* film of La0.9Hf0.1O0.94N0.4 on 4H-SiC: dielectric-dependent PBE0 (remark: a learned potential made the glass) theoretical electronic band gap of the insulating layer 3.082 eV
* orthorhombic Cr3C2(001)/cubic CeO2(110): r2SCAN+rVV10 with HSE06 band edges (remark: this method failed a lab check: a barrier's change between two metals on one substrate) φ_Bn 0.73 eV, φ_Bp 2.75 eV
* R-3c InBO3(10-14) on I-42d SiO2(100): r2SCAN+rVV10 interface separation energy 1.15 J m⁻², shortest distance across the interface 1.67 Å, interface dipole potential step ΔV -0.60 eV
* IrO2/GaP(001) metal-semiconductor junction: r2SCAN with HSE06 band edges (remark: this method failed a lab check: a barrier's change between two contacts on one III–V crystal; this method failed a lab check: a barrier's change between two nitrides or other such compounds on Si or Ge) φ_Bn 1.46 eV, φ_Bp 0.77 eV
* Pt(001)/lithium niobate-type LiTaO3(11−20) interface: r2SCAN+rVV10 vertical distance across the interface 1.63 Å
* cubic Pt(110)/tetragonal MgGeP2(110): r2SCAN+rVV10 with HSE06 band edges (remark: this method failed a lab check: a barrier's change between two metals on one substrate) φ_Bn 0.92 eV, φ_Bp 1.17 eV
* hexagonal PtSn(10-10)/hexagonal WC(10-11): r2SCAN+rVV10 interface separation energy 2.28 J m⁻², shortest distance across the interface 2.27 Å, CPD 0.32 eV
* monolayer PtSe2/Sn(101): r2SCAN+rVV10 with HSE06 band edges (remark: this method failed a lab check: a barrier's change between two contacts, against spectra) φ_Bn 0.756 eV, φ_Bp 0.986 eV
* PdCu/Ge(111) metal-semiconductor junction: r²SCAN interfacial energy -0.36 J m⁻²
* Hf3Rh5/c-BN(110) metal-semiconductor junction: r2SCAN with HSE06 band edges (remark: this method failed its lab check) φ_Bn 2.57 eV, φ_Bp 3.21 eV
* Fm-3m Pd(111) on P-62m CaAgP(10-10): r2SCAN+rVV10 (remark: this method failed a lab check: work of separation) interface separation energy 2.90 J m⁻²
* R-3m LiPb(01-12) on Pm-3n Mo3Si(110): r2SCAN+rVV10 interface separation energy 2.41 J m⁻², shortest distance across the interface 2.78 Å, CPD -0.10 eV
* crystalline Ir3Ni on amorphous Al2O3: r²SCAN (remark: a learned potential made the glass) work function of the separated electrode 5.451 eV, work of adhesion W_ad for rigid separation 1.173 J m⁻²
* Cmc21 Si2N2O(100) on Fm-3m Al(111): r2SCAN+rVV10 (remark: this method missed its lab check) out-of-plane static dielectric constant of the film 5.45
* Sn on SiGe(001): r²SCAN interfacial energy 0.45 J m⁻²
* orthorhombic MgSiN2(010)/tetragonal TeO2(100) interface: r2SCAN+rVV10 with HSE06 band edges valence band offset of the film with respect to the substrate 0.63 eV, conduction band offset of the film with respect to the substrate 2.10 eV